Simulation summary

revTPSS predicts that tetragonal CaTiCu2Ge (I-4m2, #119) has a DOS within ~0.2 eV of EF of 0.502 states/eV per atom.
hybrid DFT (HSE06) predicts that monoclinic Ti4PAsBiSb (P2/m, #10) ((001) in-plane biaxial strain of -1.5%) has a DOS within ~0.2 eV of EF of 0.430 states/eV per atom, a strain energy Es of 4.905 meV per atom and a mean in-plane stress (negative in compression) of -2.644 GPa.
r2SCAN+SOC gives tetragonal BaRhSnGe2 (I4mm, #107) (in the BaNiSnGe2 lattice) a DOS within ~0.2 eV of EF of 0.337 states/eV per atom.
HSE12s predicts that ZrIrAgAl (F-43m) has a DOS within ~0.2 eV of EF of 0.601 states/eV per atom and an avg. Fermi velocity vF of 4.304 10⁵ m/s.
mBEEF predicts that orthorhombic Co2N (Pnnm, #58) ((001) in-plane biaxial strain of +1.6%) has a DOS within ~0.2 eV of EF of 0.749 states/eV per atom, a strain energy Es of 6.037 meV per atom and a mean in-plane stress (negative in compression) of 6.691 GPa.
DFT (r2SCAN) predicts that tetragonal CdNi2Ga (P4/mmm, #123) has a DOS within ~0.2 eV of EF of 0.529 states/eV per atom, an avg. Fermi velocity vF of 5.337 10⁵ m/s, a Drude plasma energy ħω_p averaged over directions of 6.274 eV, an unscreened plasma energy in the basal plane of 6.192 eV, a c-axis unscreened plasma energy of 6.435 eV and a direction-averaged ρλ of 8.245 10⁻¹⁶ Ω m².
DFT (r2SCAN) gives Zr2AuC (R-3m) a DOS within ~0.2 eV of EF of 0.741 states/eV per atom, an avg. Fermi velocity vF of 3.152 10⁵ m/s, a Drude plasma energy ħω_p averaged over directions of 3.745 eV, an unscreened plasma energy in the basal plane of 3.972 eV, a c-axis unscreened plasma energy of 3.244 eV and a direction-averaged ρλ of 12.62 10⁻¹⁶ Ω m².
hybrid DFT (HSE06) predicts that rhombohedral CaWO3 (R-3c, #167) has a DOS within ~0.2 eV of EF of 0.364 states/eV per atom.
rMS-RPBEl predicts that hexagonal Pd2B (P63/mmc, #194) has a DOS within ~0.2 eV of EF of 0.542 states/eV per atom.
PBEsol+SOC predicts that hexagonal Zr3Al (P63/mmc, #194) has a DOS within ~0.2 eV of EF of 0.873 states/eV per atom.
DFT (PBEsol) gives Sn2PbSi (I-42d) (-2% uniaxial strain along [110]) a DOS within ~0.2 eV of EF of 0.080 states/eV per atom, a strain energy Es of 2.538 meV per atom and a uniaxial stress (tension positive) of -1.274 GPa.
r2SCAN+rVV10 predicts that rhombohedral BaCrF6 (R-3m, #166) (at 4 gigapascals) (remark: doubtful: the run may have ended in a false, metastable or unconverged electronic or spin state) has a DOS within ~0.2 eV of EF of 0.614 states/eV per atom.